{"formula": "SiO2 on 4H-SiC(11-20)", "case": "C vacancy (charge +1; spin moment 1 μB; 2.2 Å into the 4H-SiC from the interface; nearest its centre are O at 0.3 Å, Si at 1.9 Å and Si at 1.9 Å) in a stack", "xc": "PBEsol on HSE06 geometries", "remark": "atoms' shifts narrowly missed their lab check; one small model of the interface; atoms move off their sites", "defect-induced initial-state O 1s core-level shift for one atom 0.3 Å from the defect center [eV]": 2.56, "defect-induced initial-state Si 2p binding-energy shift averaged over 2 atoms 1.9 Å from the defect center [eV]": 1.30, "defect-induced initial-state Si 2p core-level shift for one atom 2.0 Å from the defect center [eV]": 1.20, "defect-induced initial-state Si 2p core-level shift for one atom 2.6 Å from the defect center [eV]": 0.32, "defect-induced initial-state C 1s core-level shift for one atom 2.8 Å from the defect center [eV]": -1.00, "defect-induced initial-state C 1s core-level shift for one atom 2.9 Å from the defect center [eV]": 0.73}
{"formula": "amorphous HfO2 film on amorphous SiO2", "case": "O vacancy with added H (charge +3; 0.9 Å into the amorphous HfO2 from the interface; nearest its centre are H at 0.0 Å, O at 1.0 Å and Hf at 2.8 Å) in a stack", "xc": "PBEsol on HSE06 geometries", "remark": "atoms' shifts narrowly missed their lab check; one small model of the interface; includes a wider rearrangement of the stack; atoms move off their sites; the passivant doesn't stay bonded at the defect", "defect-induced initial-state O 1s core-level shift for one atom 1.0 Å from the defect center [eV]": 0.95, "defect-induced initial-state Hf 4f core-level shift for one atom 2.8 Å from the defect center [eV]": 0.83, "defect-induced initial-state Hf 4f core-level shift for one atom 2.9 Å from the defect center [eV]": 0.59, "defect-induced initial-state O 1s core-level shift for one atom 2.9 Å from the defect center [eV]": 0.67, "initial-state ΔBE(O 1s) due to the defect (single atom, lower ΔBE of 2 site types 3.0 Å from defect center) [eV]": 0.38, "defect-induced O 1s BE shift without final-state effects (one atom 3.0 Å from the defect center, higher signed value of the 2 site types there) [eV]": 0.66}
{"formula": "amorphous Al2O3 film on amorphous In3GaZn2O8", "case": "O vacancy with added H (charge +3; 4.7 Å into the amorphous Al2O3 from the interface; nearest its centre are H at 0.0 Å, O at 1.0 Å and O at 2.1 Å) in a stack", "xc": "PBEsol on HSE06 geometries", "remark": "atoms' shifts narrowly missed their lab check; one small model of the interface; includes a wider rearrangement of the stack; atoms move off their sites; the passivant doesn't stay bonded at the defect", "defect-induced initial-state O 1s core-level shift for one atom 2.9 Å from the defect center [eV]": 0.63, "initial-state ΔBE(O 1s) due to the defect (single atom, lower ΔBE of 2 site types 3.1 Å from defect center) [eV]": 0.15, "defect-induced O 1s BE shift without final-state effects (one atom 3.1 Å from the defect center, higher signed value of the 2 site types there) [eV]": 0.27, "defect-induced initial-state Al 2p core-level shift for one atom 3.1 Å from the defect center [eV]": 0.36, "defect-induced initial-state Al 2p core-level shift for one atom 3.2 Å from the defect center [eV]": 0.75, "defect-induced initial-state O 1s core-level shift for one atom 3.3 Å from the defect center [eV]": 0.33}
{"formula": "single-layer WS2 with an amorphous HfO2 overlayer", "case": "O vacancy (charge +1; spin moment 1 μB; 3.2 Å into the amorphous HfO2 from the interface; nearest its centre are Hf at 1.9 Å, Hf at 2.0 Å and O at 2.4 Å) in a stack", "xc": "PBEsol on HSE06+D3(BJ) geometries", "remark": "atoms' shifts narrowly missed their lab check; one small model of the interface", "defect-induced initial-state O 1s core-level shift for one atom 3.0 Å from the defect center [eV]": 0.27, "defect-induced initial-state O 1s core-level shift for one atom 3.2 Å from the defect center [eV]": 0.25, "defect-induced initial-state Hf 4f core-level shift for one atom 3.2 Å from the defect center [eV]": 0.17, "defect-induced initial-state O 1s binding-energy shift averaged over 2 atoms 3.3 Å from the defect center [eV]": 0.16, "defect-induced initial-state O 1s core-level shift for one atom 3.4 Å from the defect center [eV]": 0.25, "defect-induced initial-state Hf 4f core-level shift for one atom 3.5 Å from the defect center [eV]": 0.20}
{"formula": "amorphous Al2O3 on bixbyite In2O3(001)", "case": "W on In's site with added H (charge +3; spin moment 1 μB; at the interface; nearest its centre are O at 0.9 Å, H at 1.5 Å and W at 1.5 Å) in a stack", "xc": "PBEsol on HSE06 geometries", "remark": "atoms' shifts narrowly missed their lab check; one small model of the interface; includes a wider rearrangement of the stack", "defect-induced initial-state O 1s core-level shift for one atom 0.9 Å from the defect center [eV]": 2.46, "defect-induced initial-state O 1s core-level shift for one atom 2.3 Å from the defect center [eV]": 2.34, "defect-induced initial-state O 1s core-level shift for one atom 2.4 Å from the defect center [eV]": 1.57, "defect-induced initial-state O 1s core-level shift for one atom 2.5 Å from the defect center [eV]": 1.47, "defect-induced initial-state Al 2p core-level shift for one atom 2.6 Å from the defect center [eV]": 1.10, "defect-induced initial-state O 1s core-level shift for one atom 2.7 Å from the defect center [eV]": 0.05}